DFT results

compound; case; theory; remark; result
TiN(111), with a full layer of O in the places of the next N, and H on one O in three; bis(tert-butylimido)bis(dimethylamido)molybdenum adsorbed, 1.62 nm² cell; RPBE//r²SCAN+rVV10; not checked against measurements; molecular adsorption energy (negative if bound) 0.62 eV
amorphous Al2O3 surface bearing 7.2 OH groups per nm²; "reaction C7H18NO3Si* + H* → C7H19NO3Si at a full inhibitor layer of (3-aminopropyl)triethoxysilane (bound by APTES + H* → SiC7H18NO2* + C2H6O; 0.9 per nm²), cell footprint 1.11 nm²"; transition-state theory on HSE06-D3(BJ)//r²SCAN+rVV10; "r2SCAN+rVV10 missed its lab check on layers' densities and losses; one patch of a glass that a learned potential made; the slab has a lower form"; "log10 of the net rate per site in s⁻¹, ignoring competing reactions (150 °C) -10.5; log10 of the net rate per site in s⁻¹, ignoring competing reactions (250 °C) -4.5; log10 of the net rate per site in s⁻¹, ignoring competing reactions (350 °C) -0.4; log10 of the net rate per site in s⁻¹, ignoring competing reactions (450 °C) 2.5"
methylated amorphous SiO2 with 2.8 Si-CH3/nm² and 1.4 OH/nm² (model of SiOCH); reaction O-H* + Cu(dmap)2 → O-Cu(dmap)* + Hdmap (Cu(dmap)2 = bis(1-dimethylamino-2-propoxo)copper), cell footprint 1.45 nm²; r²SCAN+rVV10; "one patch of a glass that a learned potential made; the slab may have a lower form"; zero-point correction to the transition-state energy (relative to the separated reactants) 0.09 eV
clean Cu(111); "reaction AlH3(NMe3) → AlH3* + NMe3* (AlH3(NMe3) = trihydrido(trimethylamine)aluminium) at a full inhibitor layer of aniline (bound by aniline → C6H6N* + ½ H2; 5.4 per nm²), supercell area 1.48 nm², p_gas = 10 Pa"; transition-state theory on rev-vdW-DF2//r²SCAN+rVV10; "not checked against measurements; a surface atom is drawn up, over an unknown barrier; an inhibitor lifts off the surface, over an unknown barrier; from a constrained structure, not a true saddle; includes a rearrangement of the surface; other bonds change too; the final products' energy is unknown; with estimated vibrations"; "log10 of the net rate per site in s⁻¹, ignoring competing reactions (150 °C) -23.9; log10 of the net rate per site in s⁻¹, ignoring competing reactions (250 °C) -19.3; log10 of the net rate per site in s⁻¹, ignoring competing reactions (350 °C) -16.2"
a-HfO2 surface terminated by OH (6.7 nm⁻²), with Ru(dmbd)(CO)2 chemisorbed through loss of CO from Ru(dmbd)(CO)3; H2 adsorbed, cell footprint 1.19 nm²; rev-vdW-DF2//r²SCAN+rVV10; "not checked against measurements; one patch of a glass that a learned potential made; the precursor's own reaction is doubtful"; molecular adsorption energy (negative if bound) -0.10 eV
bare Ru(0001); "HfCl4 adsorbed on a full inhibitor layer of butylsilane (bound by SiH3(nBu) → SiC4H10* + H2; 6.3 per nm²), less one molecule per cell,, 1.57 nm² cell, gas at 10 Pa"; transition-state theory on rev-vdW-DF2//r²SCAN+rVV10; "not checked against measurements; the reference layer relaxed to a lower form; with estimated vibrations"; log10 of the equilibrium fractional coverage by the intact molecule, ignoring reactions (250 °C) -10.1
clean W(110); "dimethylbis(methylcyclopentadienyl)hafnium adsorbed on a full inhibitor layer of butanethiol (bound by BuSH → C4H9S* + ½ H2; 6.1 per nm²), less one molecule per cell,, cell footprint 1.48 nm²"; r²SCAN+rVV10; the reference layer relaxed to a lower form; "shortest distance from the molecule's H to an inhibitor's H 2.12 Å; height of the precursor's Hf above the undisturbed layer's top heavy atom 2.8 Å; net Bader charge of the adsorbed molecule 0.01 e"
a-Si3N4 surface bearing 4.3 NH2 groups and 4.3 NH groups per nm²; "reaction C9H22NO3Si* → C9H20O3Si + NH2* at a full inhibitor layer of (3-aminopropyl)triethoxysilane (bound by APTES → SiC9H22NO3* + H*; 1.7 per nm²), cell footprint 1.16 nm²"; transition-state theory on r²SCAN+rVV10; "this method missed its lab check on layers' densities and losses; its edge-sharing tetrahedra may be unusually reactive; one patch of a glass that a learned potential made; the slab has a lower form"; "log10 of the net rate per site in s⁻¹, ignoring competing reactions (150 °C) -20.4; log10 of the net rate per site in s⁻¹, ignoring competing reactions (250 °C) -14.1; log10 of the net rate per site in s⁻¹, ignoring competing reactions (350 °C) -9.8; log10 of the net rate per site in s⁻¹, ignoring competing reactions (450 °C) -6.7"
a-Si2N2O with NH2, OH and NH surface densities of 1.7, 3.4 and 3.4 nm⁻²; reaction O-H* + Hf(MeCp)2Me(OMe) → O-Hf(MeCp)2(OMe)* + CH4 (Hf(MeCp)2Me(OMe) = methoxo(methyl)bis(methylcyclopentadienyl)hafnium), supercell area 1.18 nm², p_gas = 10 Pa; transition-state theory on HSE06-D3(BJ)//r²SCAN+rVV10; "r2SCAN+rVV10 missed its lab check on sticking probabilities; its edge-sharing tetrahedra may be unusually reactive; one patch of a glass that a learned potential made; the slab has a lower form; with estimated vibrations"; log10 of the rate constant of the reaction from the adsorbed state in s⁻¹ (250 °C) 1.8
Si(100)-(2×1):NH2,H (one pair per dimer, NH2 confined to one side of the dimer row); "reaction Si-H* + Ru(EtCp)2 → Si-Ru(EtCp)* + EtCpH (Ru(EtCp)2 = bis(ethylcyclopentadienyl)ruthenium) at a full inhibitor layer of butanethiol (bound by BuSH + NH2* → C4H9S* + NH3; 3.4 per nm²), less one molecule per cell,, cell footprint 1.18 nm²"; HSE06-D3(BJ)//r²SCAN+rVV10; "not checked against measurements; a spectator ligand has slipped on or left its metal; an unconfirmed saddle; crowded by its periodic images"; activation barrier (from the adsorbed state) 2.53 eV
disordered RuO2 layer on Ru(0001), with 3.8 OH per nm² (a model of ruthenium's native oxide); "reaction C4H12NOSi* + H* → C4H13NOSi at a full inhibitor layer of bis(dimethylamino)dimethylsilane (bound by SiMe2(NMe2)2 + H* → SiC4H12N* + C2H7N; 1.9 per nm²), 1.57 nm² cell"; transition-state theory on r²SCAN+rVV10; "this method missed its lab check on layers' densities and losses; one patch of a glass that a learned potential made"; log10 of the rate constant of desorption of the gaseous product in s⁻¹ (250 °C) 3.0
(2×1) oxygen-covered Mo(110) surface (½ ML in threefold sites); "bis(ethylcyclopentadienyl)ruthenium adsorbed on a full inhibitor layer of butanethiol (bound by BuSH → C4H9S* + ½ H2; 5.0 per nm²), cell footprint 1.82 nm²"; r²SCAN+rVV10; not checked against measurements; molecular adsorption energy (negative if bound) -0.83 eV
(0001)-oriented 4H-SiC whose topmost Si atoms each carry one OH; (cyclopentadienyl)tris(dimethylamido)hafnium adsorbed, cell footprint 0.98 nm²; transition-state theory on optB88-vdW//r²SCAN+rVV10; "not checked against measurements; on the hexagonally stacked one of this polytype's two terraces"; "Arrhenius activation energy of molecular desorption (250 °C) 0.86 eV; log10 of the rate constant of molecular desorption in s⁻¹ (150 °C) 8.8; log10 of the rate constant of molecular desorption in s⁻¹ (250 °C) 10.8; log10 of the rate constant of molecular desorption in s⁻¹ (350 °C) 12.1; log10 of the rate constant of molecular desorption in s⁻¹ (450 °C) 13.1"
clean Co(0001); "reaction C6H9* + H2O → hexyne + OH* at a full inhibitor layer of 3-hexyne (bound by hexyne → C6H9* + ½ H2; 3.4 per nm²), supercell area 1.47 nm², p_gas = 10 Pa"; transition-state theory on r²SCAN+rVV10; "this method missed its lab check on layers' densities and losses; a higher saddle may lie on the way; the loss may only thin the layer"; "log10 of the net rate per site in s⁻¹, ignoring competing reactions (150 °C) -5.6; log10 of the net rate per site in s⁻¹, ignoring competing reactions (250 °C) -4.3; log10 of the net rate per site in s⁻¹, ignoring competing reactions (350 °C) -3.4; log10 of the net rate per site in s⁻¹, ignoring competing reactions (450 °C) -2.8"
bare Ru(0001) versus β-Si3N4(0001) with 6.0 Si-H and 6.0 NH per nm²; initial uptake of tricarbonyl(2,3-dimethylbutadiene)ruthenium with no inhibitor, at 10 Pa precursor; transition-state theory on optB88-vdW//r²SCAN+rVV10 (no better than guessing on published processes); "r2SCAN+rVV10 missed its lab check on sticking probabilities; first steps on ideal surfaces, not a film's selectivity; this approach missed its lab check on selectivity; uptake on Ru(0001) may be too high"; "log10 of the uptake rate on Ru(0001) over that on H-terminated Si3N4 (250 °C) 18.6; log10 of the uptake rate on Ru(0001) over that on H-terminated Si3N4 (350 °C) 16.2"
amorphous Ta2O5 at 4.7 OH·nm⁻² bearing the O-Ru(EtCp)* species left when Ru(EtCp)(dmpd) reacts with O-H* and loses its dmpd ligand as Hdmpd; reaction Ru(EtCp)* + H2 → RuH* + EtCpH, supercell area 1.27 nm², p_gas = 10 Pa; transition-state theory on r²SCAN+rVV10; "not checked against measurements; a bond of the adsorbed molecule is much longer than in the gas; a structure isn't fully relaxed; from a constrained structure, not a true saddle; one patch of a glass that a learned potential made; the precursor's own reaction is doubtful; the slab has a lower form; with estimated vibrations"; "log10 of the net rate per site in s⁻¹, ignoring competing reactions (150 °C) -40.5; log10 of the net rate per site in s⁻¹, ignoring competing reactions (250 °C) -31.3; log10 of the net rate per site in s⁻¹, ignoring competing reactions (350 °C) -25.1; log10 of the net rate per site in s⁻¹, ignoring competing reactions (450 °C) -20.6"
a-MoO3 surface (4.1 OH nm⁻²) representing the native oxide of molybdenum; reaction O-H* + Hf(MeCp)2Me2 → O-Hf(MeCp)Me2* + MeCpH (Hf(MeCp)2Me2 = dimethylbis(methylcyclopentadienyl)hafnium), cell footprint 1.46 nm²; rev-vdW-DF2//r²SCAN+rVV10; "not checked against measurements; one patch of a glass that a learned potential made"; reaction energy (from the separated reactants to the separated products) -0.75 eV
clean Rh(111); "MoO2Cl2 adsorbed on a full inhibitor layer of butanethiol (bound by BuSH → C4H9S* + ½ H2; 7.0 per nm²), less one molecule per cell,, cell footprint 0.99 nm²"; transition-state theory on optB88-vdW//r²SCAN+rVV10; "not checked against measurements; its electronic state is in doubt; r2SCAN+rVV10's magnetism here may be an artefact; the reference layer relaxed to a lower form; with estimated vibrations"; "Arrhenius activation energy of molecular desorption (400 °C) 0.67 eV; log10 of the rate constant of molecular desorption in s⁻¹ (250 °C) 10.0; log10 of the rate constant of molecular desorption in s⁻¹ (400 °C) 11.4; log10 of the rate constant of molecular desorption in s⁻¹ (550 °C) 12.3"
W native oxide, modeled as a-WO3 with 4.1 OH/nm²; "H2 adsorbed on a full inhibitor layer of 3-hexyne (bound by hexyne + H* → C6H11*; 2.7 per nm²), cell footprint 1.46 nm²"; optB88-vdW//r²SCAN+rVV10; "r2SCAN+rVV10 missed its lab check on layers' densities and losses; one patch of a glass that a learned potential made"; molecular adsorption energy (negative if bound) -0.08 eV
amorphous InGaZnO4 surface bearing 6.9 OH groups per nm²; "reaction Hf(OtBu)4 → Hf(OtBu)3* + OtBu* (with one of the surface's OH pulled off it and onto the Hf in the product's settled form; Hf(OtBu)4 = tetrakis(tert-butoxo)hafnium), cell footprint 2.33 nm²"; r²SCAN+rVV10; "this method missed its lab check on barriers; a lower path may exist; includes a rearrangement of the surface; one patch of a glass that a learned potential made; the adsorbed molecule has a nearly broken bond; the slab has a lower form"; activation barrier (from the adsorbed state) 1.58 eV